First-principles data

[r²SCAN] Cu2GaAlTe4 (space group Pmn21): net magnetic moment = 0.00 μB per atom
[r²SCAN] La4MgSi4 (space group Pnma): shear modulus = 33 GPa, Young's modulus = 85 GPa
[GGA-PBEsol] Ti2PSe2 (space group R-3m): density = 5.14 g/cm³, states at Fermi level = 0.41 per eV per atom
[r²SCAN] CdP2H (space group P21/c): volume = 19.4 Å³ per atom
[r²SCAN] LaBN2 (space group R-3c), (0001) surface: surface energy = 1.24 J/m²
[revTPSS] Ta3Pt (space group P4/nmm): formation energy = -0.30 eV per atom
[r²SCAN] W3Si (space group P4/nmm): density = 16.11 g/cm³, energy above competing phases = -2 meV/atom, cohesive energy = 7.27 eV/atom, states at Fermi level = 0.21 per eV per atom [experimental value: W3Si (Pm-3n): density 16.2 g/cm³ (X-ray)]
[r²SCAN+rVV10] CdP2O4F4 (space group P2/c): formation energy = -2.51 eV per atom
[r²SCAN] LaFe3Pt2 (space group P6/mmm): shear modulus = 49 GPa, Young's modulus = 130 GPa
[r²SCAN] RaPdSi (space group Pnma): formation energy = -0.62 eV per atom
[HSE] CaTe (space group P63/mmc): calculated least direct gap = 3.16 eV
[r²SCAN] Hf7SnO16 (space group P1): net magnetic moment = 0.00 μB per atom
[r²SCAN] MgAl2SiN4 (space group Pmn21), (110) surface: adsorption energy of whole CH4 in r2SCAN = -0.22 eV
[r²SCAN+rVV10] LiGe2(AsO4)3 (space group R-3c): mean electron effective mass = 0.38 electron masses
[r²SCAN] ordered NdGa0.5Al0.5O3 (space group P21/c), (11-2) surface (remark: 4f levels left out): ionization potential = 6.61 eV
[r²SCAN] Ta2O5 (space group C2/c), (10-2) surface: surface energy = 0.85 J/m²